C dangling bond (backed by three C, a C on a Si site of the top layer) with added O near the interface of SiO2 on the polar faces of 4H-SiC (model 4), 1.1 Å inside 4H-SiC from interface 1, SiO2/4H-SiC on the (0001) Si face
functional: HISS
remark: one site in one model; the site was built around H, so may be tight; a lower structure may be missing; the defect moves or rebonds away from this site; not checked against measurements
E_bind of O (isolated-atom reference, positive = stable against loss of the atom), same charge 0 with and without the atom: 4.37 eV
E_b vs. free O atom (E_F = E_v + E_g/2 in 4H-SiC, > 0 if bound): 4.37 eV